Calculated properties

PBEsol+SOC run on LaTiGe [P4/nmm], (1 0 0) face, 4.1 Å film finished: D(E) averaged from about 0.2 eV below to about 0.2 eV above EF = 0.947 states/eV per atom, maximum spin magnetic moment on a single atom = 0.718 μB, max. abs. orbital moment on a single atom = 0.015 μB
r2SCAN run on MgYPt2 [Fm-3m], (110) surface, 4.7 Å film finished: D(E) averaged from about 0.2 eV below to about 0.2 eV above EF = 0.416 states/eV per atom
mBEEF run on HfFePtAl [F-43m] finished: D(E) averaged from about 0.2 eV below to about 0.2 eV above EF = 0.308 states/eV per atom, mean magnitude of the group velocity on the Fermi surface = 4.850 10⁵ m/s, spin polarisation near the Fermi level = 76.72 %, maximum spin magnetic moment on a single atom = 1.349 μB
LDA run on MnS2 (manganese disulfide) [R-3m] finished: D(E) averaged from about 0.2 eV below to about 0.2 eV above EF = 0.580 states/eV per atom, spin polarisation near the Fermi level = -15.55 %, maximum spin magnetic moment on a single atom = 2.735 μB [measured: MnS2 (pyrite, Pa-3): ordered moment 5 μB (for Mn)]
PBEsol run on Ba3In2As4 [C2/m] finished: D(E) averaged from about 0.2 eV below to about 0.2 eV above EF = 0.066 states/eV per atom, Voigt–Reuss–Hill shear modulus = 16.66 GPa, Young's modulus E in the Hill approximation = 42.75 GPa, Poisson's ratio νH in the Hill approximation = 0.283, polycrystalline P-wave velocity = 3.099 km s⁻¹, transverse wave speed cT in a polycrystalline solid = 1.706 km s⁻¹
HSE06 run on TiV2, slab cut parallel to the (110) plane, about 9 Å thick, with Zr for the outermost Ti finished: D(E) averaged from about 0.2 eV below to about 0.2 eV above EF = 1.101 states/eV per atom
HSE06 run on V5Cr4Ni [P4/mmm], (101) surface, 11.3 Å film finished: D(E) averaged from about 0.2 eV below to about 0.2 eV above EF = 0.632 states/eV per atom
rVV10 run on Zr2TaSe6 [C2/m], nanosheet, 2 layers finished: D(E) averaged from about 0.2 eV below to about 0.2 eV above EF = 0.369 states/eV per atom
r2SCAN+SOC run on Pd3AuSn6 [R-3m], (11-20) face, 4.4 Å film finished: D(E) averaged from about 0.2 eV below to about 0.2 eV above EF = 0.493 states/eV per atom
r2SCAN+SOC run on LaPd6Te2 [I4mm] finished: D(E) averaged from about 0.2 eV below to about 0.2 eV above EF = 0.460 states/eV per atom
HSE06 run on Mg3Au2Ag2 [R-3m], (10-11) face, 11.7 Å film finished: D(E) averaged from about 0.2 eV below to about 0.2 eV above EF = 0.308 states/eV per atom
LDA run on YMnFeSi2 [I-4m2], (1 0 0) face, 7.7 Å film finished: D(E) averaged from about 0.2 eV below to about 0.2 eV above EF = 0.755 states/eV per atom, spin polarisation near the Fermi level = -27.32 %, maximum spin magnetic moment on a single atom = 2.496 μB
r2SCAN run on MoPd2 [Cmcm], (1 0 0) face, 8.2 Å film finished: D(E) averaged from about 0.2 eV below to about 0.2 eV above EF = 1.148 states/eV per atom
r2SCAN run on SrSn5 [Immm], (0 1 0) face, 13.9 Å film (remark: doubtful) finished: D(E) averaged from about 0.2 eV below to about 0.2 eV above EF = 0.565 states/eV per atom
mBEEF run on Nb4Pt [Fmmm], (1 0 0) face, 6.9 Å film finished: D(E) averaged from about 0.2 eV below to about 0.2 eV above EF = 1.344 states/eV per atom
r2SCAN+SOC run on Ti5Ge [Cmmm], (0 1 0) face, 6.4 Å film finished: D(E) averaged from about 0.2 eV below to about 0.2 eV above EF = 1.940 states/eV per atom